Task: estimate the r2SCAN result for orthorhombic SrSnO3 (space group Pnma).
Answer: share of Sn s in the conduction edge 43.8 %

Task: estimate the r2SCAN result for CaSnO3 (space group Pnma).
Answer: share of Sn s in the conduction edge 36.9 %